DFT results

the noncentrosymmetric orthorhombic Pca2₁ polymorph of HfO₂ (coherently strained (001) film, +3% biaxial, single ferroelectric domain, 1-axis long, 3-axis parallel to the fluorite-referenced polarization) was studied in DFT-PBEsol (remark: not checked against measurements), where its elastic modulus C11 equals 166 GPa, its elastic modulus C22 equals 349 GPa, its elastic modulus C33 equals 334 GPa, its elastic modulus C23 equals 98 GPa, its elastic modulus C13 equals 45 GPa and its elastic modulus C12 equals 34 GPa.